DFT (PBEsol) gives Pca2₁ ZrO<sub>2</sub> with 6.25% In on cation sites, compensated by vacancies on 1.56% of O sites (Zr<sub>30</sub>In<sub>2</sub>O<sub>63</sub> SQS (one configuration), (001) film strained biaxially by -2%, collective polarization reversal with role reversal of polar and spacer layers) (remark: not checked against measurements) a switching barrier E<sub>b</sub> of 36.0 meV per formula unit, a ΔE(reversed − initial), same dopant site occupancy of 14.7 meV per formula unit and a c-axis spontaneous polarization, half the polarization change on switching of 55.7 μC/cm².

r2SCAN meta-GGA gives H at an interstitial site next to substitutional Ag on the Zn site in cubic ZnS (C3v-symmetric defect, net charge 0) a defect bond length d_H-S from a single-k-point calculation in the 64-site supercell of 1.369 Å and a net integrated spin magnetization of 0 μ_B.

r2SCAN meta-GGA predicts that substitutional Tc on the Al site in wurtzite AlN [#186] (overall spin moment 4 μB when the defect charge is 0, 5 μB when it is -1, metastable arrangement when it is 0) (remark: such values missed their lab check) has a ΔE<sub>rel</sub> at q = 0, initial geometry q = -1 of 0.83 eV, a Huang–Rhys S of the final charge state 0 after a vertical transition at the geometry of charge state -1 of 19, an accepting-mode phonon energy ħΩ for charge state 0, along the 0/-1 configuration coordinate of 36 meV, a ΔE<sub>rel</sub> at q = -1, initial geometry q = 0 of 0.86 eV, a Huang–Rhys S of the final charge state -1 after a vertical transition at the geometry of charge state 0 of 20 and an accepting-mode phonon energy ħΩ for charge state -1, along the 0/-1 configuration coordinate of 36 meV.

BEEF-vdW on rev-vdW-DF2 geometries gives an ordered monolayer of the alkyne C8H6 (R-C≡CH → RCC* + ½ H2, R = phenyl) on bare Ag(111) (3.97 molecules per nm², 2 per cell) (remark: not checked against measurements) a per-molecule reaction energy ΔE<sub>r</sub> (from the uncoated surface and gaseous reactant, ΔE<sub>r</sub> < 0 favorable) of 0.02 eV and a substrate workfunction (WF) before SAM deposition of 4.67 eV.

HSE06 hybrid DFT predicts that Ga on Si's site next to Se on Si's site in diamond cubic Si [Fd-3m] (charge 0, spin 1/2, about C3v symmetry, nucleus: Si with 4 Si at 2.36 Å, 4.49 Å from the atom with the most spin, mean of 3 alike) (remark: probably depends on the cell's size; the isotropic part lacks core polarization) has an isotropic part of the ²⁹Si hyperfine tensor of -10.2 MHz and an anisotropic ²⁹Si hyperfine constant b (A∥ = a + 2b) of 0.07 MHz.

ωB97M-V/SMD//B3LYP-D4 predicts that hydrolysis of the Zr–O bond in the ZrO<sub>2</sub> cluster model ZrF<sub>3</sub>-OZr(OH)<sub>3</sub> by H2O in aqueous solution (3 extra explicit H2O, pure water, hydrolysis reaction) (remark: this method missed its lab check; the change with temperature is unreliable; the metal has fewer neighbors than in many solids, so may react far more easily than its film; the metal may hold too few waters; ωB97M-V's barriers on metals are below measured ones; forms with a further bridge, which can be much lower, were left out) has a Gibbs free energy barrier at 80 °C (largest rise from the reactants or any preceding minimum) of 50.5 kJ mol⁻¹, a log10 of the reaction rate per bond in 1/s from the Eyring equation for pure water at 80 °C of 5.4 and a log10 of the reaction rate per bond in 1/s from the Eyring equation for pure water at 160 °C of 6.9.

LDA on r2SCAN+rVV10 geometries predicts that free-standing GeO<sub>2</sub> in the rutile structure (P42/mnm, (110) slab, thickness = 6 cation layers) (2×1 in-plane supercell, bare slab, 2 Y replacing Ge plus 1 O vacancy in a 36 Å² cell, dopants in the topmost cation layer) (remark: the same calculation in r2SCAN+rVV10 missed its lab check) has a segregation energy relative to the middle of the film (negative = favorable) of -1.515 eV per Y.

ωB97M-V/SMD//B3LYP-D4 predicts that the aqueous cleavage of the B-O bond of BF<sub>2</sub>-OSi(OH)<sub>3</sub> (a cluster model of borosilicate glass) by HF with H<sub>3</sub>PO<sub>4</sub> (associative route in 1 M pre-associated etchant with 3 extra explicit solvent waters) (remark: this method missed its lab check; rough, as its top isn't a saddle) has a gas-phase ΔE<sub>el</sub> part of the activation Gibbs energy at 25 °C of 86.3 kJ mol⁻¹, a solvation part of ΔG<sub>act</sub> (continuum model, T = 25 °C) of 14.1 kJ mol⁻¹, a ΔZPE term of the free-energy barrier ΔG‡ at 25 °C of -9.5 kJ mol⁻¹, a thermal enthalpy component of the free energy barrier at 25 °C of 6.0 kJ mol⁻¹ and an entropic component of the activation free energy (−TΔS, 25 °C) of -15.2 kJ mol⁻¹.

DD-r2SCAN gives an oxygen divacancy in alpha-quartz SiO<sub>2</sub> (overall spin moment 1 μB when the defect charge is +1, 0 μB when it is 0, metastable arrangement when it is +1) (remark: one charge is never the lowest (negative U); such values missed their lab check) a ΔE<sub>rel</sub> at q = +1, initial geometry q = 0 of 1.99 eV, a Huang–Rhys S of the final charge state +1 after a vertical transition at the geometry of charge state 0 of 43, an accepting-mode phonon energy ħΩ for charge state +1, along the +1/0 configuration coordinate of 41 meV, a ΔE<sub>rel</sub> at q = 0, initial geometry q = +1 of 2.43 eV, a Huang–Rhys S of the final charge state 0 after a vertical transition at the geometry of charge state +1 of 38 and an accepting-mode phonon energy ħΩ for charge state 0, along the +1/0 configuration coordinate of 59 meV.

DD-PBE0 on HSE06 geometries predicts that substitutional Ag on the Si site in zinc blende Si<sub>0.5</sub>Ge<sub>0.5</sub> [#216] (an ordered alloy, charge +1, spin 1, about Cs symmetry, nucleus: Ge with 4 Si at 2.40 Å, 3.84 Å from the atom with the most spin, mean of 2 alike) has a net spin within the atom's Voronoi cell of 0.033 electrons.

r2SCAN+rVV10 with PBEsol's Born charges and ε∞ gives perovskite-type BaZrO<sub>3</sub> in which tin replaces 6 of the zirconium atoms in 8 formula units (one stress-free quasi-random supercell, space group: P4/mmm, pseudocubic axes: a ≤ b ≤ c, single domain, temperature: 0 K, strain: fixed) (remark: this method missed its lab check) an avg. static dielectric constant κ of 21.4, a total (electronic + ionic) dielectric constant along a of 21.0, a total (electronic + ionic) dielectric constant along b of 21.0 and a static permittivity parallel to the c axis of 22.3.

HSE06 on r2SCAN geometries predicts that an O atom (bonded to 2 Ga and 1 Zn; 3.16 Å from the defect) at an O vacancy (charge +2; the missing O was bonded to 2 Ga and 1 Zn; nearest metals Ga at 1.9 Å, Zn at 2.6 Å, Ga at 2.6 Å, Ga at 3.3 Å and Zn at 3.4 Å) in amorphous 1:3:2 indium-gallium-zinc oxide (remark: such values missed their lab check; a learned potential made the glass) has an oxygen-17 quadrupolar coupling C_Q of -4.65 MHz.

r2SCAN molecular dynamics predicts that one impact of a neutral 25 eV H atom on (100) face of MgO with no adsorbed species (incident along the normal, aimed at a point 0.1 Å from the highest Mg atom, on a line that passes 0.10 Å from Mg at the top and 0.09 Å from O 2.1 Å below the top, slab at 0 K, depths below the host's highest atom, negative above it) (remark: the pseudopotentials make the closest collision's repulsion too high; one trajectory, not a mean) has a projectile depth at 5.6 fs of -0.95 Å, a projectile depth at 6.6 fs of -1.52 Å, a projectile depth at 7.6 fs of -2.09 Å, a projectile depth at 8.5 fs of -2.66 Å and a projectile depth at 9.5 fs of -3.22 Å.

B3LYP-D4/C-PCM with 12 explicit outer waters predicts that [NbO(H<sub>3</sub>SiO<sub>4</sub>)<sub>2</sub>(OH)(H<sub>2</sub>O)<sub>2</sub>] in aqueous solution (octahedral, singlet, ligand bound by 2 O, protonated at O ×6; ligand, in any protonation state: silicate) has an average Nb–O(ligand) bond length of 1.962 Å, a mean Nb=O distance of 1.757 Å, an average Nb–OH bond length of 1.960 Å, a Nb–water bond distance (avg.) of 2.330 Å, a number of H-bonds donated by the solute to the outer waters of 9 and a no. of H-bonds accepted from outer H₂O of 6.

ωB97X-D3(BJ) gives the transition state of the gas-phase ligand exchange Pt(acac)2 + BCl3 → Pt(acac)Cl + BCl2OC(CH3)(CHC(CH3)(O)) (singlet path, step 2 of 2; acac: acetylacetonate) a B-O internuclear distance for the bond formed in going from reactants to products of 1.37 Å and a bond order (Mayer) of the B–O bond formed on going from reactants to products of 1.27.

r2SCAN meta-GGA predicts that an O atom (bonded to 3 In and 1 Zn; 2.66 Å from the defect) at an O vacancy (charge +2; the missing O was bonded to 4 In; nearest metals In at 2.2 Å, In at 2.5 Å, In at 2.6 Å, In at 2.7 Å and In at 3.1 Å) in amorphous 3:1:1 indium-gallium-zinc oxide (remark: not checked against measurements; a learned potential made the glass; without the cell's charged background, about 0.2 eV higher per unit of positive charge; with the core hole its sign may differ) has an O 1s binding energy shift in the initial-state approximation, relative to the O mean in the pristine film of 0.94 eV and a change in the atom's initial-state O 1s binding energy on introducing the defect of 0.42 eV.